We ran r²SCAN on r²SCAN+rVV10 geometries on a surface O atom (bonded to 2 Hf, and to B of the adsorbate; level with the adsorbate-free surface's top heavy atom) beside intact adsorbed BF3 on clean m-HfO2(-111) (surface coverage 0.76 nm⁻²) and found that its Bader charge on O in the ground state is -1.46 e and its q_Bader(O) with the core hole (hole charge included) is -0.85 e.